Computed values

- Co in Fm-3m: PBEsol K0 246 GPa [measured: bulk modulus 187 GPa (fcc)]
- rhombohedral Cu2ClBr in R-3m: PBEsol K0 67 GPa